DFT results

| crystal | system | theory | remark | shift of the vacuum level from the unmodified surface (against the potential deep in the slab) [eV] |
|---|---|---|---|---|
| HCl/4H-SiC(11-20) at 7.5 HCl nm⁻², from the clean surface | A = 1.07 nm² per surface cell | rev-vdW-DF2//r²SCAN+rVV10 | r2SCAN+rVV10 missed its lab check on level shifts | 0.36 |